Crystal  Space group  System  Functional  Result
SiGe  R3m  -  Tersoff (force field)  volume 21.3 Å³ per atom
otavite (cadmium(II) carbonate)  R$\bar{3}$c  -  PBE  computed band gap 2.61 eV
AlNiFePt  F$\bar{4}$3m  -  PBE  density 10.50 g/cm³; mean distance to the nearest neighbour 2.586 Å; lattice constant a 5.971 Å; mean distance from the Pt site to its 8 nearest neighbours 2.586 Å
Pb$_{4}$S$_{2}$SeTe  Pm  -  LDA  energy of formation -0.48 eV per atom
BaSrO2  R-3m  -1.5% biaxial strain in the (0001) plane  PBE  lattice constant a 3.764 Å; lattice constant c 18.99 Å; density 5.493 g/cm³; mean distance to the nearest neighbour 2.659 Å; shortest distance from Ba to its first shell of neighbours 2.750 Å; longest distance from Ba to its first shell of neighbours 2.750 Å
In2SeS  R3m  -  PBE+D3  volume 28.3 Å³ per atom
NiPtGe$_{2}$  Pmn2$_{1}$  (001) biaxial strain, ε = +0.5%  PET-OMat-S (machine-learned potential)  energy relative to the unstrained cell 0.396 meV/atom; mean in-plane stress, positive in tension 0.801 GPa
SnSr$_{2}$S$_{4}$  Ama2  ε_[100] = -2%, uniaxial  PBEsol  energy relative to the unstrained cell 1.366 meV/atom; uniaxial stress, positive in tension -0.798 GPa